Computed values

formula; symmetry; functional; magnetization M [μB per atom]
hexagonal indium aluminum oxide (InAlO3); No. 194; HSEsol; 0.00
triclinic yttrium thiophosphate; No. 2; rev-vdW-DF2; 0.00
orthorhombic magnesium osmium oxide (MgOsO4); No. 65; r2SCAN; 0.00
triclinic palladium fluoride (Pd2F5); No. 2; r2SCAN; 0.00